Simulation summary

reconstructed bare m-HfO2 (001) doped with S on O sites (2.8 nm⁻²), recoil ejection of Hf from the surface, outward kick perpendicular to the surface on the Hf atom (4 Hf-O plus 2 Hf-S surface bonds, 1.16 Å below the top atom), 1.06 nm² supercell at 0 K by HSE06 on r2SCAN geometries (remark: not checked against measurements) → frozen-atom removal energy (to take neutral Hf far away with every atom frozen) 21.95 eV